Computed values

With r²SCAN, we obtain for Zr3NbFe8 (R3m) a mean atomic volume of 14.6 A^3/atom.

With HSE, we obtain for Tl2CsSb (Cmcm) a calculated SOC-corrected band gap of 0.00 eV.

With r²SCAN, we obtain for AgSO4·H2O (P-1) an elastic tensor component C11 of 76.5 GPa, an elastic tensor component C12 of 29.5 GPa, an elastic tensor component C13 of 22.3 GPa, an elastic tensor component C22 of 55.1 GPa, an elastic tensor component C23 of 22.3 GPa and an elastic tensor component C33 of 42.6 GPa.

Calculations on Al7Pd2La3 (R-3m) with r²SCAN yield a real part of the relative permittivity at 633 nm of -0.74 and an imaginary part of the relative permittivity at 633 nm of 26.

Calculations on NiSc2GeSi (C2/m) with r²SCAN yield an elastic tensor component C11 of 203 GPa, an elastic tensor component C12 of 83.8 GPa, an elastic tensor component C13 of 72.5 GPa, an elastic tensor component C22 of 221 GPa, an elastic tensor component C23 of 64.3 GPa and an elastic tensor component C33 of 217 GPa.

With r²SCAN, we obtain for Ga4ScY (Immm) a main component Vzz of the EFG tensor at Ga of 1.88 ×10²¹ V/m², an electric field gradient asymmetry η at the gallium nucleus of 0.29, a modulus of the gallium nuclear quadrupole coupling e²Qq/h of 7.76 MHz and a frequency of the uppermost Ga NQR line of 3.93 MHz.

Calculations on Zn3Zr5 (Cmmm) with r²SCAN yield a 450 nm reflectance of 51 %, a 550 nm reflectance of 56 %, a 633 nm reflectance of 61 % and a 650 nm reflectance of 61 %.

With r²SCAN, we obtain for Sc2EuSe4 (Pnma) a main component Vzz of the EFG tensor at Eu of 1.08 ×10²¹ V/m², an electric field gradient asymmetry η at the europium nucleus of 0.54, a modulus of the europium nuclear quadrupole coupling e²Qq/h of 23.7 MHz and a frequency of the uppermost Eu NQR line of 6.75 MHz.